{"formula": "Sr6BiAlB6O18", "sg": "R-3", "xc": "r²SCAN shifted to the HSE06 gap", "optical absorption edge at 1 μm⁻¹ (direct transitions only) [eV]": 5.59, "calculated blueshift of the absorption onset from the bandgap [eV]": 0.03, "optical absorption edge at 10 μm⁻¹ (direct transitions only) [eV]": 5.63, "α at 589 nm (direct transitions only) [per μm]": 0.00, "photovoltaic efficiency limit of a 0.5 μm film from direct optical transitions [%]": 0.0}